DFT results

r2SCAN+rVV10 run on wurtzite AlN with Zn on 8.33% of the cation sites and Si on 8.33% of the cation sites, stress-free, one quasi-random Al40Zn4Si4N48 cell (remark: this method missed its lab check) finished: electromechanical coupling kt² = 5.7 %
PBEsol + harmonic transition-state theory on rescaled r2SCAN geometries and vibrations run on AlTi₂N in No. 194, diffusion of interstitial H, along [001], the slowest diffusion direction, tunneling neglected (remark: not checked against measurements) finished: log10 of the diffusivity in m²/s (100 °C) = -45.7, log10 of the diffusivity in m²/s (400 °C) = -27.5, log10 of the diffusivity in m²/s (800 °C) = -19.2, activation energy of diffusion (Arrhenius slope at 400 °C) = 3.01 eV, log10 of the diffusion prefactor D0 in m²/s (400 °C) = -5.0
r2SCAN+rVV10 run on HCl on bare beta-Ga₂O₃(010), adsorbed as the whole molecule, 0.73 per square nanometre (remark: not checked against measurements; the surface is metastable, as it has a lower form; at best metastable, as a reacted form is lower in r2SCAN+rVV10) finished: adsorption energy (negative if bound) = -0.39 eV
RPBE ΔSCF on r2SCAN+rVV10 geometries run on bare NiAl(110), C atom (in CH3; bonded to 3 H, and to Al and 2 Ni of the surface) of reacted GaMe3 (split into C2H6Ga (on Ni) and CH3 (on Al and Ni)), coverage 1.08 per nm² (remark: its lab check passed, but had no case like this; other products may be lower) finished: core-level C 1s binding energy (from the Fermi level, calibrated to one measured line) = 284.11 eV
DFT-LDA run on ZnO (wurtzite), (0001) film, in-plane biaxial strain +3%, best (lowest) unconstrained path found for reversing P in 48 f.u. (remark: not checked against measurements) finished: switching barrier = 52.6 meV per formula unit
DFT (PBEsol) run on Pd on graphene (one adsorbed atom) (remark: the same calculation in r2SCAN+rVV10 missed its lab check on metal adatoms) finished: adsorption energy from the free atom (negative if bound) = -1.537 eV
HSE06 hybrid DFT run on single F-for-O substitution in an amorphous InGaZnO₄ model obtained by cooling at 3 K ps⁻¹, E_F at CBM, vs. ½F₂ and ½O₂, original O-site coordination: 1 Ga (1.85 Å) + 3 Zn (2.03, 2.07, 2.09 Å) (remark: a learned potential made the glass; not checked against measurements; one site in one model) finished: formation energy (charge +1) = -0.76 eV, formation energy (charge -1) = 0.88 eV
DFT-LDA run on perovskite SrTiO3 with 4 Ca for Sr in 8 formula units, one quasi-random cell, (001) film at 0% biaxial strain, space group Pm, pseudocubic axes a ≤ b (remark: not checked against measurements; the perovskite cell's tilts and polarity may come from its cation order; for one orientation of the dopants; omits the quantum motion that keeps real SrTiO3 non-polar; includes local shifts around the defects) finished: mean polar displacement of Ti along a = 0.117 Å, mean polar displacement of Ti along b = 0.031 Å, mean polar displacement of Ti along c = 0.000 Å